Calculated properties

Q: What does r2SCAN meta-GGA give for Ti2HgTe4 in Fd-3m?
A: The E_form is -0.63 eV atom⁻¹.

Task: estimate the r2SCAN meta-GGA result for SnAt2 in P-3m1.
Answer: magnetic moment 0.00 μB/atom